Computed values

formula & space group & case & theory & remark & additional thermal resistivity at room temperature [m K/kW] \\
\hline
beta-Si3N4 & P63/m & Ge on Si's site, neutral, 1e20 defects/cm³, averaged over directions & HSE06 (partly with r²SCAN force constants) + T-matrix and Boltzmann transport & the same calculation in r2SCAN missed its lab check; this method makes the pure crystal's conductivity far too high & 4.4 \\